Computed values

RPBE ΔSCF on r2SCAN+rVV10 geometries gives a surface W atom (bonded to 10 W, and to C of the adsorbate; level with the adsorbate-free surface's top heavy atom; one of 3 alike) beside reacted tricarbonyl(2,3-dimethylbutadiene)ruthenium (split into C8H10O2Ru (on W) and CO (on W)) on clean W(110) surface (coverage 0.88 per nm²) (remark: its lab check passed, but had no case like this; other products may be lower) a core-level W 4f7/2 binding energy (from the Fermi level, calibrated to one measured line) of 31.10 eV and a core-level W 4f7/2 binding-energy shift (relative to the substrate's own line) of -0.29 eV.